Simulation summary

crystal  system  functional  remark  co-adsorption energy of both molecules before reaction, negative if bound [eV]  energy of the separated products relative to the separated reactants [eV]  net energy change from isolated reactants to isolated products at the most favorable site examined [eV]  reaction energy ΔE from non-interacting reactants to adsorbed products, desorption not included [eV]  E_des of both gaseous products [eV]
SiO₂(101) (α-cristobalite, 4.9 single silanols/nm²)  reaction O-H* + Si(OMe)4 + H2O → O-Si(OMe)3* + MeOH + H2O (first ligand exchange), computational cell spanning 1.63 nm^2  r2SCAN+rVV10  not checked against measurements  -1.92  -0.74  -0.87  -1.85  1.12